Computed values

With rev-vdW-DF2, we obtain for Cl-precovered Rh(111) (6.0 Cl per nm²) with adsorbed CH$_{3}$O (1.01 nm² surface supercell) a net Bader charge on the adsorbate of -0.37 e, a work function change on adsorption of -0.23 eV and a highest harmonic wavenumber of the adsorbate of 3013 cm-1.